Computed values

formula & symmetry & system & functional & E_vac − E_F [eV] \\
\hline
TiPtNiAl3 & #38 & (010) surface plane, 3.9 Å slab & DFT (r2SCAN) & 4.3 \\